Calculated properties

| crystal | system | theory | remark | Al solution energy referenced to α-Al2O3 and m-ZrO2 [eV per Al] |
|---|---|---|---|---|
| freestanding (101)-oriented tetragonal ZrO2 (P42/nmc) thin film with a thickness of 6 cation layers | indexed on a 3.6 × 3.6 × 5.2 Å cell, with 2 H2O taken up on each face, doped with 2 Al for Zr and 1 O vacancy per 45 Å² cell, dopants in the outermost cation layer | one-shot HSE06 on r²SCAN+rVV10 orbitals and geometries | not checked against measurements; includes a lasting rearrangement of the host | 0.195 |